MoOBr₄/Mo(321) / rev-vdW-DF2 (remark: this method missed its lab check on binding energies; some starts fell apart, so it may be short-lived) / free energy of adsorption with harmonic vibrational contributions at 200 °C and 10 Pa: -5.22 eV / free energy of adsorption with harmonic vibrational contributions at 300 °C and 10 Pa: -4.95 eV / free energy of adsorption with harmonic vibrational contributions at 400 °C and 10 Pa: -4.68 eV